GeSc2Se2Te2 [C2, #5], C2 order
functional: DFT-PBEsol
remark: doubtful: the gap is so narrow that the bands may be inverted
hole effective mass (harmonic mean over directions): 0.271 m₀

Ge2V2Te5 [P-3m1]
functional: rVV10
magnetic moment per atom: 0.46 μB per atom